Q: What does DD-PBE0 on HSE06 geometries give for the O vacancy next to a H interstitial defect in θ-Al₂O₃ (C2/m) (charge 0, spin 1/2, on the O site with 3 Al at a mean 1.79 Å, about Cs symmetry, nucleus: O with 4 Al at 1.80 to 1.99 Å, 1.8 Å from the atom with the most spin, mean of 2 alike) (remark: this charge is never the stable one)?
A: The isotropic hyperfine parameter a for ¹⁷O is -46.2 MHz, the anisotropic ¹⁷O hyperfine coupling constant b (A∥ = a + 2b) is -5.38 MHz, the ¹⁷O NQCC is -0.82 MHz and the atomic spin population (Voronoi partitioning) is 0.041 electrons.

Task: estimate the rev-vdW-DF2 result for the transition state for diffusion of F into the Si-terminated hexagonal MoSi2(10-11) surface (the most weakly bound atom of an adsorbed layer of 5.6 F atoms/nm² (4 per cell), with the others left on the surface, between its most stable site on the surface and that up to 2.15 Å deep) (remark: rough, as the saddle is mainly a motion of other atoms; the saddle leads to a state with another adatom moved).
Answer: frozen-host vibration frequency of the fluorine atom for the softer of its two modes transverse to the path 361 cm⁻¹ and frequency ν of the stiffer of the two F vibrations perpendicular to the diffusion path, host held fixed 506 cm⁻¹

Q: What does r²SCAN give for a silicon vacancy close to the Si(001)/HfSiO₄ interface (1.8 Å into the Si from interface 1, the upper (001) face of Si against HfSiO4, at a site bonded to 4 Si) (remark: one site in one model; the defect moves or rebonds away from this site; includes a wider rearrangement of the stack; not converged with the cell's size; the same calculation in HSE06 missed its lab check)?
A: The 0/-2 trap level above the silicon valence band edge is 0.54 eV.

Q: What does r2SCAN molecular dynamics give for the recoil ejection of O from the surface of unterminated rutile SnO₂(110) (kick 50° from the outward normal at a random open azimuth to the O atom, which has 2 O-Sn bonds to the surface and is outermost, 1.29 nm² cell at 0 K, one trajectory after a recoil of 7.515 eV)?
A: The m(O) within the atomic spheres at t = 9.06 fs is 0.00 Bohr magnetons, the m(O) within the atomic spheres at t = 20.76 fs is 0.94 Bohr magnetons, the m(O) within the atomic spheres at t = 39.56 fs is 1.44 Bohr magnetons, the m(O) within the atomic spheres at t = 63.69 fs is 1.51 Bohr magnetons and the m(O) within the atomic spheres at t = 93.25 fs is 1.56 Bohr magnetons.

Task: estimate the LDA result for SrZrO₃ (perovskite, 8 f.u. cell, 1 Nb in place of Zr, 1 N in place of O) (lowest arrangement found, stress-free, space group P1, pseudocubic axes a ≤ b ≤ c) (remark: the same calculation in PBEsol on the r2SCAN+rVV10 structure missed its lab check).
Answer: high-frequency dielectric constant along a 4.80, electronic dielectric constant ε∞ along b 4.84 and optical permittivity ε∞ along c 5.01

Q: What does HSE give for Cu on Zn's site next to Na on Zn's site in wurtzite ZnO (P63mc) (charge -1, spin 1/2, about Cs symmetry, nucleus: O with 3 Zn at 1.96 to 1.98 Å and 1 Cu at 1.99 Å, 1.99 Å from the atom with the most spin)?
A: The isotropic hyperfine parameter a for ¹⁷O is -4.46 MHz, the anisotropic ¹⁷O hyperfine coupling constant b (A∥ = a + 2b) is -4.68 MHz, the ¹⁷O NQCC is -0.64 MHz, the EFG asymmetry (Vxx − Vyy)/Vzz is 0.89, the atomic spin population (Voronoi partitioning) is 0.023 electrons and the spin-up minus spin-down s occupation in the atom's PAW sphere is 0.001 electrons.

Q: What does binary-encounter-Bethe (BEB) theory on G0W0 levels//ωB97X-D3(BJ) give for gaseous Pd(OH)(Me-amd) (name: (N,N'-dimethylacetamidinato)(hydroxo)palladium) (remark: not checked against measurements)?
A: The electron-impact total ionization cross section (TICS) at 70 eV is 24.7 Å², the electron-impact total ionization cross section (TICS) at 100 eV is 24.3 Å², the electron-impact total ionization cross section (TICS) at 200 eV is 19.8 Å², the electron-impact total ionization cross section (TICS) at 500 eV is 11.9 Å² and the electron-impact total ionization cross section (TICS) at 1000 eV is 7.30 Å².

Q: What does RPBE on r2SCAN geometries give for Sc migration by the vacancy mechanism in TaN (P-6m2) (on Ta's site, paired with a vacancy of Ta) (remark: not checked against measurements; activation energies built on it missed their lab check)?
A: The migration barrier within the (001) plane is 3.70 eV, the upper-bound activation energy for migration in three dimensions is 4.02 eV and the highest transition-state energy among the impurity hops, referenced to the ground-state impurity–vacancy complex is 2.01 eV.

Task: estimate the r2SCAN on HSE06 geometries result for P at the Si position next to Zr at the Si position in α-quartz SiO₂ (P3₂21) (charge 0, spin 1/2, about C1 symmetry) (remark: this charge is never the stable one).
Answer: N↑ − N↓ summed over all O atoms 0.42 electrons, N↑ − N↓ summed over all P atoms 0.55 electrons, N↑ − N↓ summed over all Si atoms 0.03 electrons and N↑ − N↓ summed over all Zr atoms 0.00 electrons

Task: estimate the ωB97X-D3(BJ) result for the gas-phase ligand-exchange reaction CuI + SiH₂Cl₂ → CuH + SiHCl₂I.
Answer: r(Cu–H) for the bond formed in the first product 1.49 Å, Cu–H Mayer bond order in the first product (new bond) 1.02, first product's Hirshfeld charge on copper 0.20 e, length of the new silicon–iodine bond in the second reaction product 2.40 Å, Si–I Mayer bond order in the second product (new bond) 1.21 and net charge on Si in the second product from Hirshfeld population analysis 0.30 e

Q: What does RPBE//rev-vdW-DF2 give for the reaction ZrBr4* + Al* → ZrBr3* + AlBr* on Al-terminated D023-ZrAl3(110) (remark: this method puts whole depositions too far uphill)?
A: The reaction energy with each species adsorbed separately is 0.47 eV.

Q: What does r2SCAN with half a core hole give for an O atom (neighbours Ga at 1.88 Å (which has 5 O), In at 2.08 Å (5 O), In at 2.10 Å (6 O)) in amorphous oxide with a metal composition of In:Ga:Zn = 3:2:1 (defect-free, quenched sample 8, 1 eV broadening, energy scale calibrated to ZnO's measured peak) (remark: not checked against measurements; a learned potential made the glass)?
A: The O K-edge σ_abs at peak 1 of 4 is 0.84 Mb, the O K-edge XANES peak height (absolute cross section, 2nd of 4 peaks) is 0.91 Mb, the absolute height of the 3rd of 4 oxygen K-edge absorption peaks is 0.81 Mb and the maximum cross-section of the 4th of 4 peaks in the O K-edge absorption spectrum is 1.08 Mb.

Q: What does rev-vdW-DF2 on r2SCAN+rVV10 geometries give for the reaction Si-H + CH3OH → Si-OCH3 + H2 of one molecule with one Si-H bond in amorphous hydrogenated silicon carbide (a-SiC:H) containing 42 at.% hydrogen (Si₄₀C₄₄H₆₀ model) (mean over 3 typical bonds) (remark: the same calculation in r2SCAN+rVV10 missed its lab check on reaction energies; the glass is a bond-switching model)?
A: The reaction energy ΔE (from the isolated molecule and bare glass, byproduct released as gas, negative if favorable) is 0.06 eV.

Task: estimate the r2SCAN + T-matrix and Boltzmann transport result for Ta on C's site in 4H-SiC (P63mc) (4H polytype, quasi-cubic (k) C site, charge +3, Ta relaxed off the site, like an interstitial beside a vacancy, no free-carrier scattering, 1e20 defects/cm³) (remark: this method missed its lab check on dopants that give free carriers; the defect's scattering is probably a little low).
Answer: average rate of phonon scattering by defects at 2 THz 5.2 ns⁻¹, average rate of phonon scattering by defects at 3 THz 120 ns⁻¹, average rate of phonon scattering by defects at 4 THz 610 ns⁻¹, average rate of phonon scattering by defects at 6 THz 320 ns⁻¹, average rate of phonon scattering by defects at 8 THz 220 ns⁻¹ and average rate of phonon scattering by defects at 12 THz 230 ns⁻¹

Task: estimate the rev-vdW-DF2 result for an ordered monolayer of the phosphonic acid C6H7O3P (R-PO(OH)2 → RPO3H* + H*, R = phenyl, H* on a surface anion) on uncoated rutile-phase GeO₂(110) (4.2 molecules per nm², 3 per cell) (remark: not checked against measurements; sensitive to the slab's thickness; not every molecule is bonded to the surface; protons moved, so the layer isn't quite the equation's product).
Answer: grafting energy per molecule from the vapour onto the ungrafted surface (favourable when negative) -2.63 eV and monolayer formation energy per unit area from the uncoated surface and the gas (negative if favourable) -11.1 eV/nm²

Q: What does r2SCAN ΔSCF give for an In atom (neighbours O at 2.10, 2.11, 2.17, 2.43, 2.44 and 2.55 Å; H at 1.96 Å; nearest metal Ga at 3.20 Å; 1.96 Å from the defect) at interstitial H (charge -1; as H on metal; nearest metals In at 2.0 Å, In at 2.0 Å, Ga at 3.0 Å, Ga at 3.2 Å and In at 3.5 Å) in amorphous In-Ga mixed oxide with a molar In-to-Ga ratio of 2:1 (remark: not checked against measurements; a learned potential made the glass; usually not the lowest form at this charge; includes a lasting rearrangement of the glass; without the cell's charged background, about 0.2 eV higher per unit of positive charge)?
A: The core-electron binding energy shift ΔCEBE of In 3d from the In mean in the defect-free film is -0.17 eV.

Task: estimate the rev-vdW-DF2//r2SCAN+rVV10 result for the ligand transfer F* + TiCl4 → Cl* + TiFCl3, which hands Cl to a top Ga atom (originally bonded to 3 F and 2 O; already with 2 Cl in place of as many F) on fluorinated β-Ga₂O₃(010) with 11.6×10¹⁴ F/cm² (1.37 nm² cell) (remark: not checked against measurements; the ligand ends on another atom; the surface is metastable, as it has a lower form).
Answer: ΔE from the most strongly bound state found to the isolated products 0.96 eV

Q: What does r2SCAN+rVV10 give for the reaction N-Ta(NtBu)(NEt2)2* + N2H4 → N-Ta(NtBu)(NEt2)(NHNH2)* + HNEt2 (co-reactant's ligand exchange; following N-H* + Ta(NtBu)(NEt2)3 → N-Ta(NtBu)(NEt2)2* + HNEt2; the grafted Ta is bonded to one NH of the surface) on β-phase Si₃N₄(0001) at coverages of 6.0 NH₂ nm⁻² and 6.0 NH nm⁻² (1.50 nm² cell)?
A: The TS bond length of the new H-N bond is 1.34 Å, the TS bond length of the new Ta-N bond is 2.25 Å, the saddle-point distance R(N···H) of the bond broken in the reaction is 1.24 Å, the saddle-point distance R(Ta···N) of the bond broken in the reaction is 2.27 Å and the transition-state ν_imag (lower bound) is 1106 cm⁻¹.

Q: What does HSE give for Sn at the Zn position in ZnTe (net spin 1 μB at charge +1 and 0 μB at charge 0) (remark: such energies were too low in their lab check)?
A: The vertical transition energy for radiative electron capture, initial charge state +1 is 0.92 eV, the vertical electron photoionization energy of the defect in charge state 0 is 1.45 eV, the vertical PL energy, valence band hole captured by the defect at q = 0 is 0.79 eV and the Franck-Condon photoionization energy for hole release from charge +1 is 1.33 eV.

Task: estimate the HSE result for Sr on Hf's site next to Ta on Hf's site in HfO2 (Pca21) (charge 0, spin 1/2, about C1 symmetry, nucleus: O with 1 O at 2.08 Å and 4 Hf at 2.19 to 2.31 Å, 2.08 Å from the atom with the most spin) (remark: this charge is never the stable one; the electron may be partly the host's own).
Answer: p-projected spin magnetization within the atom's PAW sphere 0.305 electrons

Q: What does r2SCAN ΔSCF on r2SCAN+rVV10 geometries give for a Si atom (in C3H9Si; bonded to 3 C, and to Si of the surface) of reacted SiMe3F (split into C3H9Si (on Si and Ti) and F (on Ti)) on pristine (001) facet of C54-type TiSi₂ (coverage 0.64 per nm²) (remark: its lab check passed, but had no case like this; the thin slab distorts; the surface is metastable, as it has a lower form; other products may be lower)?
A: The Si 2p3/2 core-level binding energy relative to EF (calibrated against one experimental peak) is 100.05 eV, the Si 2p3/2 core-level shift with respect to the substrate line is 1.07 eV, the Si 2p3/2 core-level shift excluding final-state screening, relative to the same line of the substrate is 0.11 eV and the final-state component of the Si 2p3/2 CLS (referenced to the substrate line) is 0.96 eV.

Q: What does HSE give for As at the N position next to Li at the Ga position in GaN (in its lowest form at each charge) (remark: not checked against measurements)?
A: The lowest eigenvalue of the elastic dipole tensor in charge state -1, with the Fermi level at the VBM (positive for lattice expansion) is 11.4 eV, the P2 (principal elastic dipole components ordered P1 ≤ P2 ≤ P3, positive = expansive), q = -1, EF = E_VBM is 20.0 eV and the most positive principal value of the elastic dipole tensor for charge state -1, Fermi level pinned at the VBM (positive for an expansive defect) is 20.0 eV.

Q: What does optB88-vdW//rev-vdW-DF2 give for the reaction Hf(NH)Br3* + H* → Hf(NH)Br2* + HBr* on Hf/N-terminated HfN(100) (remark: the same calculation in rev-vdW-DF2 missed its lab check; close to its periodic image, so may depend on the cell's size; freeing the products takes more than this barrier; the path's real top is probably higher; probably too high; only an estimate, as no saddle converged; a reactant or product has no intact minimum)?
A: The ΔE‡ from the separately adsorbed reactants is 3.03 eV.

Task: estimate the HSE06 on r2SCAN geometries result for a single interstitial Y atom in a-Ta₂O₅ (Fermi level at mid-gap) (remark: not checked against measurements; a learned potential made the glass).
Answer: lowest-energy charge state 3 e

Q: What does r²SCAN give for an Ag substitutional in Nb (Im-3m)?
A: The Bader charge on Ag is -1.09 e, the local magnetic moment on Ag is 0 Bohr magnetons, the trace of the relaxation volume tensor is -0.9 Å^3 and the closest Ag-Nb contact is 2.91 Å.

Q: What does TASK give for a regular Si-Si bond with added Cl near the interface of SiO2 on Si(001) (model 2) (1.9 Å into the Si from interface 1) (remark: one site in one model; the passivant doesn't stay bonded at the defect; the defect moves or rebonds away from this site; its rebonding leaves an atom further out short of a bond; the same calculation in HSE06 missed its lab check)?
A: The 0/-1 trap level above the silicon valence band edge is 0.12 eV.

Q: What does r2SCAN with HSE06 band edges give for Re at the Al position in YAG (Y₃Al₅O₁₂) (on the 16a site with 6 O neighbours at a mean 1.92 Å)?
A: The minimum stable charge q_min is -2 e.

Task: estimate the rev-vdW-DF2//r2SCAN+rVV10 result for SiMe3(NMe2) adsorbed on fluorinated anatase TiO2(001), with 4.7 terminal F per nm² (coverage 0.78 per nm², intact) (remark: not checked against measurements; the real surface's reconstruction is left out).
Answer: adsorption energy (negative if bound) -1.01 eV

Task: estimate the LAK on r2SCAN geometries result for a Ga atom (bonded to 4 O; 1.97 Å from the defect) at an O vacancy (charge +2; the missing O was bonded to 2 Ga and 1 Zn; nearest metals Ga at 2.0 Å, Ga at 2.1 Å, Zn at 2.5 Å, Ga at 3.3 Å and Ga at 3.4 Å) in amorphous Ga-Zn mixed oxide with a molar Ga-to-Zn ratio of 1:1 (remark: such values missed their lab check; a learned potential made the glass).
Answer: ⁷¹Ga quadrupolar coupling constant C_Q 38.4 MHz

Task: estimate the r2SCAN with a full core hole result for an O atom (neighbours Zn at 2.06 Å (which has 4 O), In at 2.11 Å (6 O), In at 2.23 Å (6 O), In at 2.29 Å (6 O)) in non-crystalline InGaZnO₄ formed by cooling at 3 kelvin per picosecond (defect-free, quenched sample 8, 1 eV broadening, energy scale calibrated to ZnO's measured peak) (remark: such values missed their lab check; a learned potential made the glass).
Answer: oxygen K-edge XAS onset (0.25 Mb cross-section threshold) 531.37 eV, centre of gravity of the oxygen K-edge X-ray absorption spectrum over 528–548 eV 538.13 eV, O K-edge NEXAFS peak position (1st of 4) 532.7 eV, absorption peak position E_peak at the O K edge (peak 2 of 4) 537.0 eV, position of the 3rd of 4 oxygen K-edge X-ray absorption peaks 538.9 eV and oxygen K-edge absorption peak energy (4th of 4 peaks) 545.4 eV

Task: estimate the r2SCAN+rVV10 result for the ligand transfer O* + CCl4 → O-CCl3* + Cl*, which hands Cl to a top Y atom (originally bonded to 5 O) on pristine bixbyite Y₂O₃(111) surface (1.94 nm² cell) (remark: not checked against measurements; a lower path may exist; the ligand ends on another atom).
Answer: reaction barrier with respect to the adsorbed reactant 0.53 eV, ETS − E_separated reactants -0.48 eV, activation barrier in the reverse direction 3.82 eV and maximum energy climb along the reaction path, from any state to a later one 0.53 eV

Task: estimate the HSE result for Al at the Si position next to Al at the Si position in sinoite (Si₂N₂O) (charge +1, spin 3/2, about C1 symmetry, nucleus: O with 2 Si at 1.61 to 1.65 Å, 4.16 Å from the atom with the most spin).
Answer: isotropic hyperfine parameter a for ¹⁷O -3.98 MHz, anisotropic ¹⁷O hyperfine coupling constant b (A∥ = a + 2b) -1.91 MHz, ¹⁷O NQCC -5.09 MHz, EFG asymmetry (Vxx − Vyy)/Vzz 0.28, atomic spin population (Voronoi partitioning) 0.029 electrons and spin-up minus spin-down s occupation in the atom's PAW sphere 0.002 electrons